Computed values

| crystal | symmetry | system | method | remark | result |
|---|---|---|---|---|---|
| α-Al2O3 | - | F_O-Zn_Al pair, charge 0, atom: F with 3 Al at 1.89 to 2.15 Å and 1 Zn at 2.36 Å, part of the defect | HSE06 ΔSCF on r2SCAN geometries | such values missed their lab check, which had only other elements | ΔEB(F 1s) relative to F_O (q = +1) -0.72 eV |
| monoclinic HfO2 | P2_1/c | F_i-F_i pair, charge -2, atom: F with 3 Hf at 2.14 to 2.47 Å and 6 O at 2.25 to 2.60 Å, part of the defect | r2SCAN ΔSCF | such values missed their lab check, which had only other elements | ΔEB(F 1s) relative to F_O (q = +1) -2.27 eV; initial-state contribution to the F 1s core-level shift relative to substitutional F on the O site in charge state +1 -2.10 eV; core-hole screening contribution to the F 1s binding-energy shift with respect to substitutional F_O with charge +1 -0.17 eV |